DFT results

At the r2SCAN level, Ba2ZnSc(BO3)3 in P-1 shows a √⟨u_a²⟩ of Sc at 298 K of 0.078 angstrom, a Sc rms displacement from equilibrium along b, ⟨u_b²⟩^(1/2), at 298 K of 0.074 angstrom, a Sc c-axis RMS displacement at 298 K of 0.069 angstrom, a √⟨u_a²⟩ of B at 298 K of 0.083 angstrom, a B rms displacement from equilibrium along b, ⟨u_b²⟩^(1/2), at 298 K of 0.083 angstrom and a B c-axis RMS displacement at 298 K of 0.079 angstrom. At the r2SCAN+rVV10 level, Ba6P3O in Cmc21 shows a √⟨u_a²⟩ of O at 298 K of 0.158 angstrom, an O rms displacement from equilibrium along b, ⟨u_b²⟩^(1/2), at 298 K of 0.142 angstrom and an O c-axis RMS displacement at 298 K of 0.123 angstrom. According to r2SCAN+U, Sr$_3$Fe$_2$O$_5$ in Immm, #71 has a √⟨u_a²⟩ of Sr at 298 K of 0.076 angstrom, a Sr rms displacement from equilibrium along b, ⟨u_b²⟩^(1/2), at 298 K of 0.079 angstrom, a Sr c-axis RMS displacement at 298 K of 0.073 angstrom, a √⟨u_a²⟩ of Fe at 298 K of 0.082 angstrom, a Fe rms displacement from equilibrium along b, ⟨u_b²⟩^(1/2), at 298 K of 0.063 angstrom and a Fe c-axis RMS displacement at 298 K of 0.067 angstrom. According to r2SCAN, Ca$_2$HfSnN$_4$ in P2/m, #10 has a √⟨u_a²⟩ of Ca at 298 K of 0.067 angstrom, a Ca rms displacement from equilibrium along b, ⟨u_b²⟩^(1/2), at 298 K of 0.066 angstrom, a Ca c-axis RMS displacement at 298 K of 0.068 angstrom, a √⟨u_a²⟩ of Hf at 298 K of 0.063 angstrom, a Hf rms displacement from equilibrium along b, ⟨u_b²⟩^(1/2), at 298 K of 0.063 angstrom and a Hf c-axis RMS displacement at 298 K of 0.061 angstrom. According to r2SCAN, CoCrS$_3$ in P2$_1$/m, #11 has a √⟨u_a²⟩ of S at 298 K of 0.074 angstrom, a S rms displacement from equilibrium along b, ⟨u_b²⟩^(1/2), at 298 K of 0.072 angstrom and a S c-axis RMS displacement at 298 K of 0.081 angstrom. At the r2SCAN level, Sr6YRh(BO3)6 in R-3 shows a Sr c-axis RMS displacement at 298 K of 0.080 angstrom, a root mean square atomic displacement (Sr, ⊥ c, 298 K) of 0.086 angstrom, an Y c-axis RMS displacement at 298 K of 0.069 angstrom, a root mean square atomic displacement (Y, ⊥ c, 298 K) of 0.076 angstrom, a Rh c-axis RMS displacement at 298 K of 0.055 angstrom and a root mean square atomic displacement (Rh, ⊥ c, 298 K) of 0.065 angstrom. At the r2SCAN level, Ca5Zr3F22 in P21212 shows a √⟨u_a²⟩ of F at 298 K of 0.102 angstrom, a F rms displacement from equilibrium along b, ⟨u_b²⟩^(1/2), at 298 K of 0.108 angstrom and a F c-axis RMS displacement at 298 K of 0.111 angstrom. According to r2SCAN, Y3NS3 in Pnma has a √⟨u_a²⟩ of Y at 298 K of 0.083 angstrom, an Y rms displacement from equilibrium along b, ⟨u_b²⟩^(1/2), at 298 K of 0.075 angstrom, an Y c-axis RMS displacement at 298 K of 0.085 angstrom, a √⟨u_a²⟩ of N at 298 K of 0.084 angstrom, a N rms displacement from equilibrium along b, ⟨u_b²⟩^(1/2), at 298 K of 0.079 angstrom and a N c-axis RMS displacement at 298 K of 0.078 angstrom.